DFT results

Task: estimate the optB88-vdW result for a two-dimensional structure of Bi2OSe2.
Answer: conduction band minimum below the vacuum level 4.53 eV

Q: What does HSE06@PBE give for a two-dimensional structure of MoSSe (remark: doubtful)?
A: The conduction band minimum below the vacuum level is 4.06 eV.

Q: What does HSE06@PBE give for a two-dimensional structure of MoSeTe (strained +1.2% along both in-plane axes)?
A: The conduction band minimum below the vacuum level is 3.65 eV.

Task: estimate the DFT-PBE result for a two-dimensional structure of Mg2SnBr6 (strained +1.5% along both in-plane axes).
Answer: conduction band minimum below the vacuum level 3.57 eV

Q: What does DFT (LDA) give for a two-dimensional structure of Sn2PtSSe5 (strained +3% along both in-plane axes) (remark: doubtful)?
A: The conduction band minimum below the vacuum level is 5.08 eV.

Q: What does PBE+D3(BJ) give for a two-dimensional structure of Sb2SeTe2 (remark: doubtful)?
A: The conduction band minimum below the vacuum level is 4.58 eV.

Q: What does DFT-PBE give for a two-dimensional structure of ordered W0.5Mo0.5Te2 (strained +0.8% along both in-plane axes)?
A: The conduction band minimum below the vacuum level is 3.82 eV.

Q: What does rSCAN give for a two-dimensional structure of Bi2Te3?
A: The conduction band minimum below the vacuum level is 4.47 eV.